formula  space group  case  method  remark  result  measured
Ta<sub>4</sub>Ni<sub>3</sub>P<sub>4</sub>  No. 6  -  r2SCAN meta-GGA  -  net spin moment 0.00 μB/atom  -
Cd<sub>3</sub>Zn<sub>7</sub>Al<sub>4</sub>Se<sub>15</sub>  No. 1  non-spin-polarized  r2SCAN meta-GGA  -  cell volume per atom 24.7 Å3/atom  -
Rh2HfGe  I4/mmm  -  r2SCAN meta-GGA  -  net spin moment 0.00 μB/atom  -
Ca<sub>2</sub>SnAsS<sub>6</sub>O<sub>24</sub>  No. 146  -  r2SCANh  -  heat of formation -1.70 eV atom⁻¹  -
NaSrAlH<sub>2</sub>F<sub>4</sub>  No. 150  -  r2SCAN+rVV10  -  heat of formation -2.68 eV atom⁻¹  -
Al<sub>2</sub>Si<sub>34</sub>C<sub>35</sub>O  No. 42  -  r2SCAN meta-GGA  -  heat of formation -0.34 eV atom⁻¹  -
barium thorate (BaThO<sub>3</sub>)  No. 148  -  r2SCAN+rVV10  -  calculated density 7.22 g cm⁻³; energy above the lowest-energy combination of other phases 83 meV atom⁻¹; atomisation energy per atom 7.03 eV atom⁻¹  BaThO3 (phase not stated): density 7.66 g/cm³ (given as specific gravity)
Sr<sub>4</sub>Th<sub>8</sub>Sn<sub>3</sub>Bi<sub>4</sub>Sb<sub>5</sub>  No. 156  -  r2SCAN+rVV10  -  cell volume per atom 34.6 Å3/atom  -
Sc<sub>4</sub>Ru<sub>3</sub>Ga(100) surface  No. 229  -  r2SCAN meta-GGA  -  specific surface energy 1.79 J/m²  -
K<sub>12</sub>OS<sub>5</sub>  No. 189  -  r2SCAN+rVV10  -  heat of formation -1.23 eV atom⁻¹  -
YSnSb<sub>4</sub>Te<sub>4</sub>  No. 166  -  r2SCAN meta-GGA  -  net spin moment 0.00 μB/atom  -
NaY<sub>2</sub>F<sub>7</sub>  No. 166  -  r2SCAN+U, at the ground state's structure  -  estimated E<sub>C</sub> − E_5d(Ce³⁺) 1.46 eV  -
Zr<sub>5</sub>Si<sub>6</sub>Se<sub>4</sub>  No. 85  -  r2SCAN meta-GGA  -  cell volume per atom 18.6 Å3/atom  -
Cu2AuO4  C2/m  -  r2SCAN meta-GGA  the magnetic order is undecided  net spin moment 0.00 μB/atom  -
BaSc<sub>4</sub>Ir<sub>4</sub>  No. 129  -  r2SCAN meta-GGA  -  heat of formation -0.94 eV atom⁻¹  -
ZnGa<sub>14</sub>GeN<sub>16</sub>  No. 115  -  HSEsol  -  net spin moment 0.00 μB/atom  -
ZrCuHg  No. 62  -  r2SCAN meta-GGA  -  calculated density 10.89 g cm⁻³; energy above the lowest-energy combination of other phases 141 meV atom⁻¹; atomisation energy per atom 3.41 eV atom⁻¹; density of states at the Fermi level 0.70 per eV per atom  -
Li<sub>3</sub>Rh<sub>4</sub>AgCd<sub>4</sub>Sn<sub>4</sub>(110) surface  No. 215  -  RPBE  -  H adsorption energy (RPBE) -0.19 eV  -
PdCuAu3  C2/m  -  r2SCAN meta-GGA  -  calculated density 15.93 g cm⁻³; energy above the lowest-energy combination of other phases 19 meV atom⁻¹; atomisation energy per atom 3.71 eV atom⁻¹; density of states at the Fermi level 0.31 per eV per atom  -
CuGa<sub>2</sub>O<sub>3</sub>(OH)  No. 1  -  r2SCAN+D4  -  bulk modulus B<sub>0</sub> 58 GPa  -
YBi<sub>2</sub>Cu<sub>2</sub>O<sub>4</sub>  No. 139  -  r2SCAN+rVV10  -  net spin moment 0.00 μB/atom  -
Co<sub>3</sub>Si<sub>7</sub>  No. 229  -  r2SCAN meta-GGA  -  elastic shear modulus 121 GPa; tensile modulus 299 GPa  -
Fr2O  Fd-3m  -  HSE06 hybrid DFT  -  calculated smallest direct gap 1.78 eV; calculated fundamental gap including spin–orbit effects 1.62 eV  -
NiCuBi<sub>2</sub>(10-11) surface  No. 164  non-spin-polarized  r2SCAN meta-GGA  -  work function Φ 4.33 eV  -
Ti<sub>16</sub>WRu<sub>15</sub>(311) surface  No. 225  -  r2SCAN meta-GGA  -  specific surface energy 3.09 J/m²  -
Ta2MnAl3  P63/mmc  -  r2SCAN meta-GGA  -  signed spin polarisation of the current (majority +, minority −) 0.00 %; minimum plasma frequency over all directions 2.04 eV; plasma frequency maximized over polarization directions 2.57 eV; electron mean free path–resistivity product λρ_0 26.8 10⁻¹⁶ Ω m²; product of bulk resistivity and mean free path along the most favourable axis 20.9 10⁻¹⁶ Ω m²; product of bulk resistivity and mean free path along the least favourable axis 31.1 10⁻¹⁶ Ω m²  -
Ag<sub>3</sub>Sn<sub>5</sub>P<sub>6</sub>  No. 121  -  r2SCAN meta-GGA  -  heat of formation -0.01 eV atom⁻¹  -
Ti<sub>3</sub>Au<sub>2</sub>C<sub>2</sub>  No. 166  -  r2SCAN meta-GGA  -  bulk modulus B<sub>0</sub> 176 GPa  -
YNi<sub>3</sub>Cu<sub>2</sub>  No. 191  slab: large  r2SCAN meta-GGA  −1.49 eV and −1.18 eV on other faces  ΔE_N* (r2SCAN) -1.17 eV  -
Pd<sub>32</sub>C  No. 221  non-spin-polarized  r2SCAN meta-GGA  -  calculated density 11.68 g cm⁻³; atomisation energy per atom 4.18 eV atom⁻¹; density of states at the Fermi level 1.828 per eV per atom  -
beta-calcium tetraborate  -  Va<sub>Ca</sub><sup>0</sup> center, Ca-rich regime  r2SCAN meta-GGA  -  defect formation energy 11.24 eV  -
NaCaLa<sub>3</sub>Pt<sub>5</sub>As<sub>5</sub>  No. 9  -  r2SCAN meta-GGA  -  bulk modulus B<sub>0</sub> 94 GPa  -